Computed values

According to r2SCAN+rVV10, the reaction Ge-Ge + NH3 → Ge-NH2 + H-Ge of one molecule with one Ge-Ge bond in amorphous-phase GeSe (transition state, at a typical 2.64 Å Ge–Ge bond, attacked Ge bonded to 2 Se and 1 Ge, leaving Ge to 2 Se and 2 Ge at 109°, 111° and 131° to the bond) (remark: a learned potential made the glass; other bonds change too) has a q_Bader(attacked Ge) of 0.96 e, an atoms-in-molecules (AIM) net charge of the leaving germanium of 0.60 e, a Bader charge of the nitrogen from the molecule of -1.31 e and a net atomic charge of the transferred H from Bader analysis of 0.02 e.